{"compound": "intermetallic LaIr2Al9", "space_group": "I4_1/amd, #141", "method": "r2SCAN meta-GGA", "resistivity × MFP, worst axis [×10⁻¹⁶ Ω m²]": 45.0}